r²SCAN+rVV10//rev-vdW-DF2 run on the reaction (Cp)* → CHCHCHCHCH* on Co(0001) (remark: not checked against measurements) finished: reaction energy (each species adsorbed separately) = 0.16 eV
r²SCAN-D4//ωB97X-D3(BJ) run on SnH⁻ formation through loss of neutral NH₂ in DEA to gaseous SnH(NH₂) (remark: not checked against measurements) finished: thermochemical threshold energy at 0 K = 1.76 eV
HSE06-D3(BJ)//r²SCAN+rVV10 run on α-cristobalite SiO₂(101) surface with a single-silanol density of 4.9 nm⁻², reaction O-AlMeCl* + H2O + H2O → O-AlCl(OH)* + CH4 + H2O (co-reactant's ligand exchange; following O-H* + AlMe2Cl → O-AlMeCl* + CH4; the grafted Al is bonded to one O and one OH of the surface), 1.63 nm² cell (remark: r2SCAN+rVV10 missed its lab check on barriers) finished: activation barrier (from the adsorbed state) = 1.08 eV, transition-state energy (relative to the separated reactants) = -0.62 eV, reverse barrier (from the adsorbed products) = 1.77 eV, overall barrier (largest rise from any state to a later one, desorption included) = 1.71 eV
r²SCAN ΔSCF on r²SCAN+rVV10 geometries run on Ru(0001), with a quarter layer of O in hcp hollows (2×2), C atom (bonded to 2 H and 2 C; 1.5 Å above the adsorbate-free surface's top heavy atom) of intact adsorbed butanal, coverage 0.99 per nm² (remark: not checked against measurements) finished: core-level C 1s binding-energy shift (relative to C bonded to 2 H and 2 C in gaseous butanal, 1.52 and 1.52 Å from its heavy neighbours, after adding the adsorbate-free surface's work function) = -1.41 eV, initial-state part of the C 1s shift (relative to C bonded to 2 H and 2 C in gaseous butanal, 1.52 and 1.52 Å from its heavy neighbours, after adding the adsorbate-free surface's work function) = 1.35 eV, final-state (screening) part of the C 1s shift (relative to C bonded to 2 H and 2 C in gaseous butanal, 1.52 and 1.52 Å from its heavy neighbours, after adding the adsorbate-free surface's work function) = -2.76 eV
r²SCAN run on Ga-doped SiGe (F-43m, 6.25% of Ge sites substituted, 1.5×10²¹ cm⁻³), ordered alloy, periodic array of neutral dopants, at the undoped r2SCAN lattice (remark: not checked against measurements) finished: mean linear lattice strain if the cell were freed = 0.021 %, linear lattice strain per dopant density = 0.15 Å³, calculated change in the band gap from the dopants' lattice strain alone = 0.001 eV
LAK on r²SCAN geometries run on amorphous In-Ga oxide (In:Ga = 1:1), In atom (bonded to 5 O; 3.43 Å from the defect) at an O vacancy (charge +2; the missing O was bonded to 2 In and 1 Ga; nearest metals Ga at 2.5 Å, In at 2.5 Å, In at 2.6 Å, Ga at 2.7 Å and In at 3.4 Å) (remark: such values missed their lab check, which had only other elements; a learned potential made the glass) finished: quadrupole coupling C_Q of ¹¹⁵In = 201 MHz
optB88-vdW//r²SCAN+rVV10 run on bare Mo(110) surface, reaction MoO2Cl2 → MoO2Cl* + Cl* at a full inhibitor layer of aniline (bound by aniline → C6H6N* + ½ H2; 2.6 per nm²), less one molecule per cell,, 1.54 nm² cell (remark: not checked against measurements) finished: transition-state energy (relative to the separated reactants) = -5.02 eV, activation barrier (from the adsorbed state) = 0.15 eV, reaction energy (from the separated reactants to the adsorbed products) = -5.02 eV
r²SCAN+rVV10 run on amorphous Si₂N₂O (1.7 NH₂/nm², 3.4 OH/nm², 3.4 NH/nm²), reaction O-H* + MoO2Cl2 → O-MoO2Cl* + HCl at a full inhibitor layer of (dimethylamino)trimethylsilane (bound by SiMe3(NMe2) + H* → SiC3H9* + C2H7N; 2.5 per nm²), less one molecule per cell,, 1.18 nm² cell (remark: one patch of a glass that a learned potential made; the slab has a lower form) finished: reacting Mo-O distance at the transition state = 2.11 Å, reacting O-H distance at the transition state = 1.22 Å, reacting Mo-Cl distance at the transition state = 2.42 Å, reacting H-Cl distance at the transition state = 2.66 Å, reacting H-N distance at the transition state = 1.33 Å
r²SCAN+rVV10 run on Ga-doped m-Hf₀.₅Zr₀.₅O₂ (P21/c), 6.25 cat% Ga, with 1.56% compensating O vacancies, clamped to the polar phase's (111) plane at -2% biaxial strain, in its own lowest orientation, one quasi-random Hf15Zr15Ga2O63 cell (remark: the monoclinic phase is strongly distorted) finished: volume per cation site = 34.20 Å³, mean in-plane stress (positive if tensile) = -2.6 GPa
CCSD(T)//ωB97X-D3(BJ) run on bond breaking in a free YCl molecule to give neutral Y and Cl atoms (remark: not checked against measurements; an atom's spin-orbit lowering may be too small) finished: bond dissociation energy at 0 K = 5.29 eV
optB88-vdW//rev-vdW-DF2 run on Al(CH₃)/Rh(211) adsorption system (remark: the same calculation in rev-vdW-DF2 missed its lab check) finished: formation energy (against Al(s), CH4(g) and H2(g)) = -2.07 eV
LAK on r²SCAN geometries run on Br-doped β-Ga₂O₃ (C2/m, 2.78% of O sites substituted, 1.6×10²¹ cm⁻³), periodic array of neutral dopants, site beside 3 Ga (1 of them tetrahedral), at the undoped r2SCAN lattice, no spin-orbit coupling (remark: not checked against measurements; forms that distort the whole host were lower) finished: band velocity relative to the undoped band's (corrected for the array's band folding, at the Fermi surface) = 0.99, spectral weight kept by the unfolded band (at the Fermi surface) = 92 %, share of the band on Br (at the Fermi surface) = 1.4 %, share of the band on the replaced atom before doping (at the Fermi surface) = 1.4 %
r²SCAN ΔSCF on HSE06 geometries run on SiO₂ film on the Si(111) substrate, O atom (bonded to 2 Si at 1.63 to 1.66 Å with an angle of 140°; 3.9 Å from the defect's centre; 0.8 Å into the amorphous SiO2 from the interface) at a Si dangling bond (backed by three Si, a centre of the Pb family) (charge 0; spin moment 1 μB; 0.9 Å into the Si from the interface) in a stack (remark: atoms' shifts narrowly missed their lab check; one small model of the interface; the mean of any spin-split line) finished: core-level O 1s binding-energy shift (relative to the mean line inside the amorphous SiO2 without the defect) = -1.06 eV
rev-vdW-DF2 run on 1T-PtSe₂ (monolayer, free-standing), defect: Cu adatom (remark: not checked against measurements) finished: formation energy when neutral (from fcc Cu) = 1.80 eV
r²SCAN+rVV10 run on CO₂ on clean Si(100)-p(2×2) with buckled dimers, coverage 0.85 per nm², intact (remark: this method missed its lab check) finished: adsorption energy (negative if bound) = -1.19 eV
r²SCAN on r²SCAN+rVV10 geometries run on free-standing (100)-cut membrane of rutile-structured SnO₂ (P42/mnm) comprising 6 cationic layers, 2×1 cell, with 2 HCl taken up on each face per 30 Å² cell (remark: not checked against measurements) finished: surface energy (mean of both faces, relative to the crystal and free HCl at 0 K) = -0.3 J/m2, energy relative to the bulk rutile (P42/mnm) phase and free HCl at 0 K = -109.5 meV per cation, energy change from the bare film (per HCl taken up, negative if favorable) = -1.706 eV
HSE run on pseudomorphic Al0.25Ga0.75N on GaN(0001), Ga atom (bonded to 1 H at 1.84 Å and 4 N at 1.98 to 2.04 Å; bonded to the added H; 4.2 Å into the Al0.25Ga0.75N from the interface at the Ga face (0001) of GaN) (the lower in binding energy of 2 such) at interstitial H (charge -1; 4.8 Å into the Al0.25Ga0.75N from the interface at the Ga face (0001) of GaN) in a stack (remark: one small model of the interface; the alloy is an ordered stand-in) finished: intrinsic-atomic-orbital (IAO) charge of Ga (ground state) = 0.82 e
ωB97M-V//ωB97X-D3(BJ) run on vapor-phase elimination of atomic H from PH(SiH₃) to give P(SiH₃) (remark: not checked against measurements) finished: bond dissociation energy at 0 K = 3.27 eV
harmonic transition-state theory on rev-vdW-DF2 run on H atom transfer from adsorbed PH₃ to the Si-terminated NiSi₂(111) surface, leaving PH₂* (remark: this method missed its lab check on barriers) finished: log10 of the forward rate constant in s⁻¹ (200 °C) = 10.0, log10 of the forward rate constant in s⁻¹ (300 °C) = 10.4, log10 of the forward rate constant in s⁻¹ (400 °C) = 10.6, log10 of the backward rate constant in s⁻¹ (300 °C, per site at unit coverages) = 4.4, log10 of the reaction probability per collision from the gas (300 °C) = -2.2
transition-state theory on r²SCAN+rVV10 (no better than guessing on published processes) run on bare Cu(111) surface relative to amorphous Al₂O₃ with 7.2 OH nm⁻², initial uptake of methoxo(methyl)bis(methylcyclopentadienyl)hafnium with no inhibitor, precursor at 10 Pa (remark: this method missed its lab check on sticking probabilities; first steps on ideal surfaces, not a film's selectivity; one patch of a glass that a learned potential made; the limits are for a further step that takes 1 s or no time; the slab has a lower form; this approach missed its lab check on selectivity; uptake on Cu(111) may be too high) finished: lower limit of log10 of the uptake rate on Cu(111) over that on Al2O3 (150 °C) = -4.6, lower limit of log10 of the uptake rate on Cu(111) over that on Al2O3 (250 °C) = -3.7, lower limit of log10 of the uptake rate on Cu(111) over that on Al2O3 (350 °C) = -2.7, upper limit of log10 of the uptake rate on Cu(111) over that on Al2O3 (150 °C) = 0.6, upper limit of log10 of the uptake rate on Cu(111) over that on Al2O3 (250 °C) = 1.3, upper limit of log10 of the uptake rate on Cu(111) over that on Al2O3 (350 °C) = 1.5
LDA run on rutile TiO₂–HfO₂ with (110) superlattice ordering, 2 and 2 cation planes in turn, stress-free, space group P-1, the ideal rutile cell's axes a ≤ b (remark: the same calculation in PBEsol on the r2SCAN+rVV10 structure missed its lab check) finished: optical permittivity along a = 5.44, optical permittivity along b = 5.40, optical permittivity along c = 6.36
HSE run on SrTl2 in P63/mmc, r2SCAN structure finished: mean Fermi velocity = 7.14 ×10⁵ m/s
LAK on r²SCAN geometries run on SiGe (F-43m) with Bi on 3.7% of the Si sites (8.7×10²⁰ cm⁻³), ordered alloy, periodic array of neutral dopants, at the undoped r2SCAN lattice, no spin-orbit coupling (remark: the same calculation in HSE06 missed its lab check) finished: optical effective mass (undoped host with as many electrons in rigid bands) = 0.385 m_e, unscreened plasma energy (undoped host with as many electrons in rigid bands) = 1.76 eV
ωB97M-V/SMD//B3LYP-D4 run on first intermediate in the aqueous cleavage of the Ti-O bond of Ti(OH)2F-OTi(OH)3 (a cluster model of TiO2) by H2O2 (keeping its O-O bond), 3 further explicit waters, etchant at 1 mol/L, a path on which the metal first binds the new group; at this point: with the bond whole and a new group other than water on the metal finished: Ti-O Wiberg bond order (bond to the leaving group) = 0.99, intrinsic atomic orbital charge on the central Ti = 1.54 e, intrinsic atomic orbital charge on the leaving O = -0.74 e